We ran RPA@r²SCAN on the yttrium hafnium boride YHf₂B₆ [P6/mmm] and found that its ΔHf is -0.89 eV atom⁻¹.
When intermetallic RhAgCu₂ [Pmm2] is calculated with PET-OMAD-S (machine-learned potential), the ΔHf is 0.18 eV atom⁻¹.
We ran GGA-PBEsol on intermetallic WCu₄ [R3̄m] and found that its ΔHf is 0.21 eV atom⁻¹.
We ran HSE06 on Y4ScInN6 [Pm] and found that its ΔHf is -1.49 eV atom⁻¹.
We ran rSCAN on HgSb2S2Cl2 [C2/m] (remark: doubtful: it includes the strain energy of another functional's geometry) and found that its ΔHf is -0.51 eV atom⁻¹.
In the lab, PtAl (P213) shows a formation enthalpy of -47.95 kcal/mol (298 K). When B20 PtAl [P2₁3] is calculated with TM (remark: doubtful: it includes the strain energy of another functional's geometry), the ΔHf is -0.99 eV atom⁻¹.
We ran MACE-MPA-0 (machine-learned potential) on Ba2ZrTiS6 [Fm-3m] and found that its ΔHf is -1.69 eV atom⁻¹.
When intermetallic Cd₃Au₃Ag₂ [C2/m] is calculated with HSE06, the ΔHf is -0.16 eV atom⁻¹.